{"formula": "Sc2BiTe", "sg": "Pbcm, #57", "xc": "r²SCAN", "net magnetic moment μ [μB per atom]": 0.00}
{"formula": "In2N", "sg": "P-4m2, #115", "xc": "r²SCAN", "net magnetic moment μ [μB per atom]": 0.00}
{"formula": "Cd2Zn3O5", "sg": "P3m1", "xc": "r²SCAN", "net magnetic moment μ [μB per atom]": 0.01}
{"formula": "LaAuS", "sg": "R-3m, #166", "xc": "r²SCAN+rVV10", "net magnetic moment μ [μB per atom]": 0.00}
{"formula": "Bi2VO4", "sg": "P2/m, #10", "xc": "r²SCAN+U+rVV10", "net magnetic moment μ [μB per atom]": 0.00}
{"formula": "YCu5S4", "sg": "P2/m, #10", "xc": "r²SCAN+rVV10", "net magnetic moment μ [μB per atom]": 0.00}
{"formula": "copper magnesium tin sulfide", "sg": "Pmn21, #31", "xc": "r²SCAN+rVV10", "net magnetic moment μ [μB per atom]": 0.00}
{"formula": "La2MgPtSe5", "sg": "Pmc21, #26", "xc": "r²SCAN+rVV10", "net magnetic moment μ [μB per atom]": 0.00}